Calculated properties

MACE-MPA-0 (machine-learned potential) predicts that the (111) facet of L12 Ni3Pd (4.2 Å film) has a γ_surf of 1.64 J m⁻².

DFT (PBEsol) predicts that neutral hydrogen in an interstitial position (H(i)) in chalcopyrite copper gallium sulfide (32-atom cell) (remark: doubtful: the moment doesn't fit the electron count, so bands are partly filled on this k-mesh) has a total spin magnetic moment of the cell of 0.778 μ_B and a maximum site-projected spin moment of 0.144 μ_B.

r2SCAN meta-GGA predicts that a neutral silicon vacancy (V(Si)) (9-fold site) in HfReSi [P31m] (27-atom cell) has a mean outward displacement of first-shell atoms from the defect site of -0.003 Å and a maximum host-atom displacement of 0.047 Å.

DFT (PBEsol) gives zinc-blende CdSe [F-43m] a calculated energy gap of 0.47 eV. Experiment gives it a band gap of 1.7 eV (zincblende, 300 K).

DFT (PBE) gives the (110) surface of CdO [F-43m] (7.2 Å film) a calculated minimum vertical band gap of 0.621 eV. In the lab, bulk CdO (Fm-3m) shows a smallest direct gap of 2.2 eV.

DFT-LDA predicts that Cd2HgZn5S8 [Pm] has an average distance between Hg and its 4 nearest neighbours of 2.490 Å and an average distance between Cd and its 4 nearest neighbours of 2.475 Å.

DFT (PBEsol) predicts that the (11-20) facet of TiNbN2 [P3m1] (4.8 Å film) has a work function φ of 3.27 eV.

DFT (PBE) gives ZrTi3S6O2 [Amm2] a formation energy of -1.62 eV atom⁻¹.

r2SCAN meta-GGA gives a two-dimensional crystal of WTiTeSe3 (remark: doubtful: it includes the strain energy of another functional's geometry) a mixing energy relative to isostructural WTiTe4 and WTiSe4 sheets of -8.517 meV per atom.

HSE06@PBE gives the (001) surface of Bi2Se3 [Pnma] (11.4 Å film) an E_vac − E_VBM of 5.75 eV.

MACE-MPA-0 (machine-learned potential) gives indium incorporated on the zinc sublattice (In(Zn)) in Cd2ZnTe3 [Cm] (1 in 5) a substitutional energy of 0.63 eV.

r²SCAN+SOC gives indium arsenide (InAs) [I-4m2] a DOS within ~0.4 eV of EF of 0.384 states/eV per atom.

r²SCAN+D3(BJ)-ATM predicts that the (110) facet of elpasolite (dipotassium sodium hexafluoroaluminate) (8.6 Å film) has an E_vac − E_VBM of 7.91 eV.

WC predicts that a neutral phosphorus vacancy (V(P)) (site 4 of 6) in Al12P9Sb2As [Cm] (24-atom cell, from the pure elements) (remark: doubtful: it includes the strain energy of another functional's geometry) has a defect formation energy of 4.03 eV.

PBE+D3(BJ) predicts that a sheet of CdCl2-type NiI2 [R-3m] (1 layer) (remark: not the ground state) has an average nearest-neighbor distance of 2.717 Å, a height difference Δz between the highest and lowest atoms of 3.033 Å and an a-axis lattice constant of 3.904 Å.

rSCAN predicts that ordered Hf0.5Zr0.5SSe [C2] (remark: doubtful: it includes the strain energy of another functional's geometry) has a formation energy of -1.36 eV atom⁻¹.